[TASK] BAl₄As₅ in I4̄: calculated band gap E_g = 2.14 eV
[HSE] In₂Al₂N₃As in Pm, biaxial ε_∥ = -1%, (001) plane: volume = 15.1 A^3/atom
[HISS] NaH₃N₃C₃O₃Cl in R3m, biaxial ε_∥ = -2.25%, (0001) plane: calculated band gap E_g = 7.33 eV
[MACE-MPA-0 (machine-learned potential)] AuPt₂Zn in I4̄m2: volume = 15.8 A^3/atom
[GGA-PBEsol] YLuO₃ in R32: bulk modulus B_0 = 154 GPa
[r2SCAN+rVV10] BaSrLaRuO₆ in R3, +3% [112̄0] uniaxial strain (remark: not the ground state): net magnetic moment μ = 0.30 μ_B/atom
[MS0] Sr2IrAuC in P4/mmm: N(E) within ~0.2 eV of E_F = 0.339 states/eV per atom
[r²SCAN] Ca₂Zn₃S₅ in R3m: volume = 23.6 A^3/atom